HISS run on A-lanthanum oxide, point defect Ti(La), total spin moment of 0 μB in the +1 charge state and 1 μB in the 0 charge state finished: configuration-coordinate difference ΔQ between the q = +1 and q = 0 equilibrium geometries = 2.68 amu^½ Å, largest atomic displacement between the +1 and 0 charge states = 0.16 Å
hybrid DFT (HSE06) run on alpha-quartz GeO2 (P3121), F on O's site, net spin 1 μB at charge 0 and 0 μB at charge -1, in a metastable form at charge 0 (remark: one charge is never the lowest (negative U); it has rearranged away from the named sites) finished: configuration-coordinate difference ΔQ between the q = 0 and q = -1 equilibrium geometries = 10.52 amu^½ Å, largest atomic displacement between the 0 and -1 charge states = 0.94 Å
DD-r2SCAN run on 4H-silicon carbide (P63mc), pair made of Sc substituting for Si and vanadium substituting for Si, both defects at cubic (k) sites of the Si sublattice, net magnetic moment 1 μB when the charge is -1 and 2 μB when it is -2 (remark: the pair isn't bound at some charges) finished: configuration-coordinate difference ΔQ between the q = -1 and q = -2 equilibrium geometries = 0.73 amu^½ Å, largest atomic displacement between the -1 and -2 charge states = 0.12 Å
DD-r2SCAN run on baddeleyite-type hafnium oxide, S(O)–Va(O) complex, on O bonded to 3 Hf at 2.08 Å on average and O bonded to 3 Hf at 2.08 Å on average, magnetization 1 μB per cell at charge -1 and 0 μB per cell at charge -2 (remark: it has rearranged away from the named sites; one charge is never the lowest (negative U)) finished: configuration-coordinate difference ΔQ between the q = -1 and q = -2 equilibrium geometries = 3.18 amu^½ Å, largest atomic displacement between the -1 and -2 charge states = 0.13 Å
hybrid DFT (HSE06) run on beta-Si3N4 (P63/m), C on Si's site next to C on Si's site, net spin 1 μB at charge -1 and 0 μB at charge -2, in a metastable form at charge -1 (remark: one charge is never the lowest (negative U)) finished: configuration-coordinate difference ΔQ between the q = -1 and q = -2 equilibrium geometries = 1.00 amu^½ Å, largest atomic displacement between the -1 and -2 charge states = 0.10 Å
hybrid DFT (HSE06) run on Zn replacing Hf near the interface of an amorphous HfO2 layer on amorphous InGa3Zn2O8, site in the amorphous HfO2 film, 5.6 Å off interface 2, CN = 7 (O) (remark: one site in one model; a metastable level; includes a wider rearrangement of the stack; involves a charge at which the stack's own anions bond to each other; not converged with the cell's size; this method missed its lab check; includes rebonding) finished: configuration-coordinate difference ΔQ between the 0 and -1 charge states = 6.6 amu^½ Å
DD-r2SCAN run on α-quartz silica, point defect F(i), total spin moment of 1 μB in the 0 charge state and 0 μB in the -1 charge state finished: configuration-coordinate difference ΔQ between the q = 0 and q = -1 equilibrium geometries = 5.46 amu^½ Å, largest atomic displacement between the 0 and -1 charge states = 0.41 Å
DD-r2SCAN run on 2H-aluminum nitride, point defect Os(Al), total spin moment of 2 μB in the +3 charge state and 1 μB in the +2 charge state finished: configuration-coordinate difference ΔQ between the q = +3 and q = +2 equilibrium geometries = 1.86 amu^½ Å, largest atomic displacement between the +3 and +2 charge states = 0.11 Å
DFT (r2SCAN) run on HfZrO4 (Pc), Mg on Hf's site next to interstitial H, net spin 1 μB at charge -2 and 0 μB at charge -3 (remark: one charge is never the lowest (negative U); the pair isn't bound at some charges) finished: configuration-coordinate difference ΔQ between the q = -2 and q = -3 equilibrium geometries = 5.47 amu^½ Å, largest atomic displacement between the -2 and -3 charge states = 0.76 Å
DD-r2SCAN run on cubic Sc2O3 (Ia-3), vacancy of O, net spin 1 μB at charge +1 and 0 μB at charge 0 finished: configuration-coordinate difference ΔQ between the q = +1 and q = 0 equilibrium geometries = 1.47 amu^½ Å, largest atomic displacement between the +1 and 0 charge states = 0.10 Å
DFT (r2SCAN) run on c-silicon, Pt(Si)–C(i) complex, spin state with total moment 1 μB for defect charge +1 and 0 μB for defect charge 0, metastable form of the defect at charge +1 (remark: the same atoms are lower as another defect; the spin is unsure) finished: configuration-coordinate difference ΔQ between the q = +1 and q = 0 equilibrium geometries = 1.21 amu^½ Å, largest atomic displacement between the +1 and 0 charge states = 0.09 Å
hybrid DFT (HSE06) run on diamond-cubic Ge (Fd-3m), B on Ge's site next to S on Ge's site, net spin 0 μB at charge +1 and 1 μB at charge 0 finished: configuration-coordinate difference ΔQ between the q = +1 and q = 0 equilibrium geometries = 3.51 amu^½ Å, largest atomic displacement between the +1 and 0 charge states = 0.25 Å
hybrid DFT (HSE06) run on gallium vacancy near the interface of HfO2 with the (110) surface of GaAs, interface 2 (lower GaAs (110) vs HfO2), 3.3 Å into GaAs, site with 4 As bonds (remark: one site in one model; the defect moves or rebonds away from this site; this method missed its lab check; includes rebonding) finished: configuration-coordinate difference ΔQ between the +1 and -2 charge states = 22.7 amu^½ Å
hybrid DFT (HSE06) run on Ga replacing Hf near the interface of an amorphous HfO2 layer on amorphous InGaZn4O7, site in the amorphous HfO2 film, 1.0 Å off interface 1, CN = 7 (O) (remark: one site in one model; a metastable level; includes a wider rearrangement of the stack; involves a charge at which the stack's own anions bond to each other; not converged with the cell's size; this method missed its lab check; includes rebonding) finished: configuration-coordinate difference ΔQ between the +1 and 0 charge states = 22.5 amu^½ Å
HISS run on zinc-blende cadmium telluride, point defect Re(Cd), total spin moment of 1 μB in the +2 charge state and 0 μB in the +1 charge state finished: configuration-coordinate difference ΔQ between the q = +2 and q = +1 equilibrium geometries = 3.03 amu^½ Å, largest atomic displacement between the +2 and +1 charge states = 0.10 Å
DD-r2SCAN run on monoclinic gallium oxide, C(O)–H(i) complex, O site with 3 Ga ligands, mean bond length 1.91 Å, net spin moment 1 μB when the charge is +2 and 0 μB when it is +1, metastable geometry at charge +1 (remark: it has rearranged away from the named sites; one charge is never the lowest (negative U)) finished: configuration-coordinate difference ΔQ between the q = +2 and q = +1 equilibrium geometries = 3.43 amu^½ Å, largest atomic displacement between the +2 and +1 charge states = 0.57 Å